elementary step CH$_{3}$OH* → CH$_{3}$O* + H* on C$_{2}$H$_{5}$-covered Ru(10$\bar{1}$5) with 5.9 preadsorbed C$_{2}$H$_{5}$ per nm², surface cell area 1.35 nm²
functional: rev-vdW-DF2
remark: this method missed its lab check on clean surfaces' barriers; the layer rearranges into a higher form than its reference, and a lower one may exist; the layer rearranges into a lower form than its reference; the layer has a lower arrangement that the search missed; the search may have missed a lower arrangement of the layer
reverse E$_{a}$ relative to isolated adsorbed products: 1.00 eV

reaction SiH$_{3}$Cl* → SiH$_{3}$* + Cl* on Ru/Si-terminated CsCl-type RuSi(110) precovered with 12.3 F per nm², surface cell area 0.97 nm²
functional: optB88-vdW//rev-vdW-DF2
remark: the same calculation in rev-vdW-DF2 missed its lab check on clean surfaces' barriers; the surface itself rearranges; the layer rearranges into a lower form than its reference; the layer has a lower arrangement that the search missed; the barrier may be far too high, as the path may not begin at the reactant's lowest pose; counts from the reactant's rearranged layer; the top may be too high, as its layer is in a higher form than the reactant's; may include a further rebuilding of the surface; only an estimate, as no saddle converged
reverse E$_{a}$ relative to isolated adsorbed products: 0.99 eV

elementary step Al(CH$_{3}$)$_{3}$* → Al(CH$_{3}$)$_{2}$* + CH$_{3}$* on NiAl(110) (Al/Ni termination) precovered with 3.2 CH$_{2}$CHCH$_{2}$ per nm², surface cell area 0.94 nm²
functional: rev-vdW-DF2
remark: this method missed its lab check on clean surfaces' barriers; the saddle has no imaginary mode on a rigid slab
reverse E$_{a}$ relative to isolated adsorbed products: 0.53 eV

reaction SiH2Cl2* → SiH2Cl* + Cl* on Si-terminated MnP-type RhSi(011) (axes b < a < c) precovered with 8.8 Cl per nm², surface cell area 1.58 nm²
functional: rev-vdW-DF2
remark: this method missed its lab check on clean surfaces' barriers; the layer rearranges into a higher form than its reference, and a lower one may exist; an adsorbed state may be short-lived
reverse E$_{a}$ relative to isolated adsorbed products: 1.75 eV